* MoSe2, sheet, on the lattice of MoS2: PBEsol theoretical band gap 1.37 eV
* chromium thiophosphate, 2D form: LDA electron affinity 5.32 eV
* CdMnTe<sub>2</sub> (space group Cmmm), (100) in-plane biaxial strain of -2%: CHGNet 0.3.0 (machine-learned potential) energy relative to the unstrained cell 4.273 meV/atom, mean in-plane stress, positive in tension -1.308 GPa
* Al3InN4 (space group R-3m), at 20 GPa: PET-OMat-S+D3(BJ) (machine-learned potential) volume 8.6 Å³ per atom